At the PBEsol on r²SCAN geometries level, Sn diffusion by exchange with a vacancy in titanium silicocarbide (space group P6_3/mmc, No. 194) (substituting for Si, as a complex with a vacant Si site) (remark: not checked against measurements; activation energies built on it missed their lab check) shows a barrier to migration parallel to the (001) plane of 0.89 eV and a maximum saddle-point energy of the dopant-moving jumps, with the lowest dopant–vacancy pair as zero of 0.89 eV. At the rev-vdW-DF2 level, Al(C2H5)3(ads) on (Al,Ir)-terminated IrAl(110) with CH2CHCH2(ads) already present at 2.9 nm⁻² (simulation cell of 1.02 nm² in the surface plane) (remark: this method missed its lab check on clean surfaces; an adsorbed state may be short-lived; it may split as it lands; a bond is so stretched that an adsorbate may be little more than its pieces) shows an adsorption energy penalty vs. the clean surface (positive = weaker binding) of 1.06 eV. According to DFT (r2SCAN), a Zn atom (bonded to 5 O; 2.48 Å from the defect) at interstitial H (charge -1; as H on metal; nearest metals Ga at 1.6 Å, Zn at 2.5 Å, Zn at 3.0 Å, Zn at 3.1 Å and Zn at 3.2 Å) in amorphous Ga-Zn mixed oxide with a molar Ga-to-Zn ratio of 2:1 (remark: not checked against measurements; a learned potential made the glass; usually not the lowest form at this charge; without the cell's charged background, about 0.2 eV higher per unit of positive charge; with the core hole its sign may differ) has an initial-state zinc 1s core-electron binding energy minus its mean value in the film without defects of -0.14 eV and an initial-state ΔBE(Zn 1s) vs. the same atom without the defect of -0.04 eV. According to RPBE//rev-vdW-DF2, HCO* on Ir(111) at an acac precoverage of 1.9 nm⁻² (1.61 nm² cell, acac: acetylacetonate) (remark: the same calculation in rev-vdW-DF2 missed its lab check on clean surfaces; the clean surface's cell may differ in width) has an adsorption energy penalty vs. the clean surface (positive = weaker binding) of 0.02 eV. At the HISS level, Mn on Ge's site in rutile GeO2 (space group P42/mnm) (net spin 3 μB at charge 0 and 4 μB at charge -1) (remark: such values missed their lab check) shows a vertical emission energy for radiative electron capture at charge state 0 of 1.08 eV, an optical ionization energy (vertical) for electron detrapping from charge -1 of 3.59 eV, a vertical transition energy for radiative hole capture, initial charge state -1 of 1.45 eV and a vertical photoionization energy for hole emission from charge state 0 of 3.96 eV. According to r²SCAN ΔSCF on r²SCAN+rVV10 geometries, a B atom (bonded to 3 Cl, and to O of the surface) of intact adsorbed BCl3 on α-quartz SiO2(10-10) surface with vicinal silanols at 7.6 per square nanometre (surface coverage 0.76 nm⁻²) (remark: not checked against measurements) has a boron 1s core-electron binding energy shift (ΔCEBE) from B bonded to 3 Cl in gaseous BCl3 of -0.99 eV, a B 1s initial-state shift vs. B bound to 3 Cl in BCl3(g) of -0.09 eV and a core-hole screening part of the B 1s CLS relative to B coordinated to 3 Cl in an isolated BCl3 molecule of -0.90 eV. At the DFT (PBEsol) level, the band of the symmetric Si-O stretch of O bonded to C and Si (mixed with the skeletal bend at CH bonded to two C; the lower in wavenumber of 2 such; one mode per cell) at the reacting site after the step Si-H* + SiPh(OMe)3 → Si-SiPh(OMe)2* + MeOH on 2×1-reconstructed (100) face of silicon with one hydrogen atom chemisorbed on every dimer atom (lateral cell size 1.2 nm²) (remark: not checked against measurements; the product may have lower forms; rough, from few k-points) shows a per-cell infrared absorption intensity summed over x and y in the surface plane of 43 km/mol. At the transition-state theory with Eckart tunneling on ωB97M-V//ωB97X-D3(BJ) level, Mo(OH)3F3 + H2O → Mo(OH)4F2 + HF (gas-phase protonolysis) (remark: this method missed its lab check on rates) shows a log₁₀ reaction probability per collision (100 °C, high-pressure limit) of -11.1, a log₁₀ reaction probability per collision (200 °C, high-pressure limit) of -9.9, a log₁₀ reaction probability per collision (300 °C, high-pressure limit) of -9.0 and a log₁₀ reaction probability per collision (400 °C, high-pressure limit) of -8.4. According to RPBE//rev-vdW-DF2, Ru(dmpd)2 adsorbed on Ru(10-15) precovered with 5.9 CO per nm² (1.69 nm² cell, dmpd: 2,4-dimethylpentadienyl) (remark: the same calculation in rev-vdW-DF2 missed its lab check on clean surfaces; an adsorbed state may be short-lived; it binds differently on the clean surface) has an adsorption energy penalty vs. the clean surface (positive = weaker binding) of 2.67 eV. According to r²SCAN+rVV10//rev-vdW-DF2, the reaction RhCp(CO)2* + O* → RhCp(CO)* + CO2* on Rh(100) (remark: the same calculation in rev-vdW-DF2 missed its lab check; an adsorbate's ring lies on the surface, and has nearly left its metal; only an estimate, as no saddle converged) has an energy barrier measured from the isolated adsorbed reactants of 1.32 eV. According to rev-vdW-DF2, bond scission in adsorbed CH3CH(CH3)O yielding CH3CH(CH2)O* + H* on the Si/Ti-terminated (131) plane of the C54 polymorph of TiSi2 (Miller indices for a < b < c) (remark: not checked against measurements) has a reaction energy at infinite separation of the adsorbed species of 0.16 eV. At the rev-vdW-DF2 on r²SCAN+rVV10 geometries level, one HCl molecule in a-GeSe2 (most favorable site in one cell, center to nearest glass atom 3.3 Å before insertion, shortest contact after insertion 2.26 Å for H–Se) (remark: not checked against measurements; a learned potential made the glass) shows a solution energy E_sol (gas-phase reference, negative = bound) of -0.47 eV. At the r²SCAN ΔSCF on r²SCAN+rVV10 geometries level, an N atom (in C4H13N2Si; bonded to 2 C and Si; accepting an H bond from N; one of 2 alike) of the adsorbed product of the step N-H* + SiH(NMe2)3 → N-SiH(NMe2)2* + HNMe2 on (111) surface of TiN with a full NH overlayer where the next nitrogen layer would lie (surface coverage 1.08 nm⁻²) (remark: not checked against measurements; an idealized termination; the product may have lower forms) shows an initial-state part of the N 1s shift (relative to N bonded to 2 C and Si in gaseous SiH(NMe2)3, after adding the adsorbate-free surface's work function) of -0.38 eV. At the r²SCAN+rVV10 level, the reaction Ni(py)* + pyridine(g) → Ni(py)2* (py = pyridine) at a top Ni atom (originally bonded to 5 F) on NiF2(110) (lateral cell area of 1.20 nm²) (remark: not checked against measurements; a state may be metastable) shows a ligand uptake energy (negative = exothermic) of -0.43 eV. At the RPBE at r²SCAN's lattice level, a Sn substitutional on In paired with H in an interstitial position in CuAu-I ordered In0.5Ga0.5As (In and Ga in alternate (001) planes (the real alloy is mostly random), charge 0, Cs symmetry, local vibrational mode: the highest of 3, mainly a stretch of Sn-H) shows a harmonic frequency calculated in the 64-atom host supercell with one k-point of 1402 cm⁻¹. According to DFT (r2SCAN), a native C interstitial paired with a native C interstitial in 4H-carborundum (overall spin moment 0 μB when the defect charge is +2, 1 μB when it is +1) (remark: such barriers missed their lab check, and real ones can be far lower) has a classical thermal barrier for hole capture from the 1D configuration-coordinate model, starting charge state +1 of 0.08 eV and a Marcus activation energy for hole capture by the defect in charge state +1 of 0.08 eV. According to G0W0@ωB97X-D3(BJ)//ωB97X-D3(BJ), gaseous Te(NH2)(NHtBu) (name: amido(tert-butylamido)tellurium) (remark: not checked against measurements) has an IE of occupied level 14, numbered from the top with degenerate levels merged of 18.2 eV, an IE of occupied level 15, numbered from the top with degenerate levels merged of 19.5 eV, an IE of occupied level 16, numbered from the top with degenerate levels merged of 22.4 eV, an IE of occupied level 17, numbered from the top with degenerate levels merged of 24.3 eV, an IE of occupied level 18, numbered from the top with degenerate levels merged of 26.4 eV and an IE of occupied level 19, numbered from the top with degenerate levels merged of 27.5 eV. According to LAK on r²SCAN geometries, an O atom (bonded to 1 In and 2 Ga; 2.66 Å from the defect) at an O vacancy holding one H (charge +1; as H on metal; the missing O was bonded to 3 Ga; nearest metals Ga at 1.6 Å, Ga at 2.8 Å, Ga at 2.9 Å, In at 3.1 Å and Ga at 3.5 Å) in amorphous In-Ga mixed oxide with a molar In-to-Ga ratio of 1:2 (remark: such values missed their lab check; a learned potential made the glass) has a ¹⁷O quadrupole coupling constant (C_Q) of 4.75 MHz. At the r²SCAN ΔSCF on r²SCAN+rVV10 geometries level, a Cl atom (bonded to Hf, and to Ga of the surface) of intact adsorbed HfCl4 on beta-Ga2O3 (010) (clean surface) (surface coverage 0.73 nm⁻²) (remark: not checked against measurements; the surface is metastable, as it has a lower form; at best metastable, as a reacted form is lower; a bond of the surface opens) shows a Cl 2p3/2 core-level shift (CLS) from the line of Cl bound to Hf in gas-phase HfCl4 of -0.84 eV, an initial-state term of ΔEB(Cl 2p3/2) relative to Cl attached to Hf in HfCl4 gas of 0.40 eV and a final-state term of ΔBE(Cl 2p3/2) vs. gas-phase HfCl4 (reference Cl bonded to Hf) of -1.24 eV. According to r²SCAN+rVV10, antipolar o-Hf0.5Zr0.5O2 (Pbca) with 3.12% anion-site N doping compensated by V_O on 1.56% of O sites (0% biaxial strain relative to the polar phase's (111) plane, lowest-energy orientation for this phase, one Hf16Zr16O61N2 SQS cell) has a mean atomic charge of Hf from Bader analysis of 2.71 e, a mean atomic charge of Zr from Bader analysis of 2.68 e, a mean atomic charge of O from Bader analysis of -1.36 e and a mean atomic charge of N from Bader analysis of -1.71 e. According to HSE06 on r²SCAN geometries, an O atom (bonded to 4 In; 3.54 Å from the defect) at an O vacancy (charge 0; the missing O was bonded to 3 In; nearest metals In at 1.8 Å, In at 1.9 Å, In at 2.4 Å, Zn at 3.0 Å and In at 3.8 Å) in amorphous In-Zn mixed oxide with a molar In-to-Zn ratio of 5:1 (remark: such values missed their lab check; a learned potential made the glass) has a ¹⁷O quadrupole coupling constant (C_Q) of 1.24 MHz. According to DFT (PBEsol), substitutional Ge on the Al site at the Σ3 (112)[1-10] symmetric tilt grain boundary of CsCl-type RhAl (areal solute density 1/0.87 nm⁻²) (remark: not checked against measurements) has a Rice-Wang change in work of separation per solute atom, solute at its most stable site on either fracture surface (negative if embrittling) of -1.00 eV. At the r²SCAN on r²SCAN+rVV10 geometries level, a C atom (in C2H6GaO; bonded to 3 H and C) of the adsorbed product of the step O-GaEt2* + H2O → O-GaEt(OH)* + C2H6 (earlier: GaEt3 binds at O-H and loses Et as C2H6) on hydroxylated (-111) surface of monoclinic HfO2 with 2.3 terminal and 2.3 bridging OH groups per nm² (surface coverage 0.76 nm⁻²) (remark: the product may have lower forms) shows a net Bader charge of the carbon atom in the ground state of 0.06 e, a QTAIM charge of C in the presence of the core hole, including the hole's charge of -1.07 e and a Bader electron gain ΔN of the adsorbate in response to core ionization (overestimates the transferred charge) of 0.12. According to DFT (r2SCAN), an O atom (bonded to 3 In and 1 Ga; 2.88 Å from the defect) at interstitial H (charge -1; as H on metal; nearest metals Zn at 1.6 Å, In at 1.9 Å, Ga at 2.8 Å, In at 2.9 Å and Ga at 3.0 Å) in amorphous InGaZnO_x (In/Ga/Zn molar ratio 4/1/1) (remark: not checked against measurements; a learned potential made the glass; usually not the lowest form at this charge; includes a lasting rearrangement of the glass; without the cell's charged background, about 0.2 eV higher per unit of positive charge; with the core hole its sign may differ) has an initial-state oxygen 1s core-electron binding energy minus its mean value in the film without defects of 0.54 eV and an initial-state ΔBE(O 1s) vs. the same atom without the defect of 0.08 eV. According to DFT (PBEsol), Ru diffusion along the coincidence interface of Mo(001) with TiN(001) (8:9 supercell match, relative rotation 45°, with the strain (-0.7% and -0.7%) applied to TiN) (remark: the same calculation in r2SCAN missed its lab check; an idealized interface) has an activation enthalpy of diffusion in the [010] direction, including any defect formation enthalpy of 3.43 eV, an activation enthalpy of diffusion in the [-100] direction, including any defect formation enthalpy of 3.43 eV, an activation energy in the easiest direction minus the bulk value of -0.33 eV and an Ea,gb(min) − Ea,bulk + ΔE_seg of -2.17 eV. According to harmonic transition-state theory on optB88-vdW//rev-vdW-DF2, the reaction AlH(N(CH3)2)2* → Al(N(CH3)2)2* + H* on Al-terminated NiAl(100) (remark: the same calculation in rev-vdW-DF2 missed its lab check on barriers) has a log10 of the forward rate constant in s⁻¹ at 200 °C of 7.0, a log10 of the forward rate constant in s⁻¹ at 300 °C of 8.1, a log10 of the forward rate constant in s⁻¹ at 400 °C of 8.9, a common logarithm of the rate constant of the back reaction in s⁻¹ per site, at 300 °C and unit coverages of 9.1 and a common logarithm of the reaction probability per molecule striking the surface from the gas at 300 °C of 0.0. At the DD-RSH-CAM level, an Ag substitutional on Hf in 1T-hafnium disulphide (remark: a charge may not be stable) shows a highest stable defect charge state of 1 e. According to r²SCAN+rVV10//rev-vdW-DF2, the reaction Si3H8* → SiH3SiH2* + SiH3* on Si-terminated IrSi(011) (axes b < a < c) precovered with 8.9 Cl per nm² (simulation cell of 1.57 nm² in the surface plane) (remark: the same calculation in rev-vdW-DF2 missed its lab check on clean surfaces' barriers; only an estimate, as no saddle converged; it binds differently on the clean surface; the clean surface's value is doubtful) has a change in apparent activation energy relative to the clean surface, both measured from the gas phase of 3.30 eV. According to optB86b-vdW on r²SCAN geometries, dissolved Hf in nickel monosilicide (space group Pnma, No. 62) (chemical potentials bounded by the elemental phases or spontaneous vacancy formation, competing compounds not considered) (remark: the same calculation in r2SCAN missed its lab check; this route is in doubt) has an activation energy for Ni-vacancy-mediated diffusion at equilibrium under Ni-rich conditions, referenced to the most stable site of 5.77 eV and a Q (V_Ni mechanism, equilibrium, Si-rich, from the most stable site) of 2.83 eV. At the rev-vdW-DF2 level, the band of the bend of OH bonded to Hf and two La (the 2nd highest in wavenumber of 3 such; one mode per cell) at the reacting site after the step O-H* + HfCl4 → O-HfCl3* + HCl on hydroxylated hexagonal La2O3(0001) with 10.0 × 10¹⁴ OH per cm² (lateral cell size 1.2 nm²) (remark: not checked against measurements; one of several forms of this termination; the product may have lower forms) shows an out-of-plane IR intensity per cell of 3.9 km/mol. According to DFT (r2SCAN), polar o-ZrO2 with 6.25% of the cations replaced by Er and 1.56% of the O sites left vacant as compensation (ε = -2% (biaxial), (001) film, Zr30Er2O63 SQS supercell, uniform P reversal, spacer and polar layers trading places) (remark: the same calculation in r2SCAN+rVV10 missed its lab check; real films switch at far lower fields) has an intrinsic coercive field from max. dE/dP along the path, forward switching of 7.5 MV/cm and an intrinsic coercive field for backward switching, from the steepest slope of the energy path of 5.5 MV/cm. According to HISS, Al substituting for Hf near the a-HfO2/a-Al2O3 interface (interface 2, depth 1.1 Å into a-HfO2, 6 oxygen neighbors) (remark: one site in one model; a metastable level in HSE06; includes a wider rearrangement of the stack; involves a charge at which the stack's own anions bond to each other; not converged with the cell's size; the same calculation in HSE06 missed its lab check) has a defect level (+1/0) above EV of a-HfO2 of 1.71 eV.